[MN15-L] 3R-niobium(IV) sulfide: computed VBM–CBM gap = 0.00 eV [expt.: NbS2 (phase not stated): band gap = 0 eV (a metal, no gap)]